DFT results

compound & system & functional & remark & forward barrier [eV] \\
\hline
Si dangling bond with threefold C back-bonding near the nitrided SiO$_{2}$/4H-SiC interfaces on the polar c-plane faces & 0.7 Å into the 4H-SiC from interface 1, the Si face, (0001), of 4H-SiC against nitrided SiO2, total charge 0, reaction: Si-H + HF → Si-F + H2 & DFT-r2SCAN & one path at one site in one model; not checked against measurements & 1.67 \\
a Ga dangling bond (backed by two As and one O) near the interface of Al2O3 on cation-terminated In0.5Ga0.5As(001) & 0.5 Å into the In0.5Ga0.5As from interface 2, the lower cation-terminated (001) face of In0.5Ga0.5As against Al2O3, total charge 0, reaction: Ga-F + H2O → Ga-OH + HF & DFT-HSE06 & one path at one site in one model; an end point may not be fully relaxed; the climb out of an intermediate well exceeds this barrier; more than one step, with one saddle converged; the path dips below its start; not checked against measurements & 0.49 \\